Simulation summary

| crystal | symmetry | case | method | result |
|---|---|---|---|---|
| Se4SnTi | P-42c | external pressure of 4.5 GPa | PBEsol | DOS near EF (about ±0.4 eV) 0.231 states/eV per atom |
| Al3AsSb2 | Cmcm | +1.2% [001] uniaxial strain | PBEsol | DOS near EF (about ±0.4 eV) 0.367 states/eV per atom; strain energy 0.851 meV atom⁻¹; uniaxial stress (+ tensile, − compressive) 1.036 GPa |
| CoCr6Nb2NiV2 | P2/m | - | HSEsol | DOS near EF (about ±0.4 eV) 0.844 states/eV per atom |
| Pt3Se10SnZr | P3m1 | - | rVV10 | DOS near EF (about ±0.4 eV) 0.225 states/eV per atom |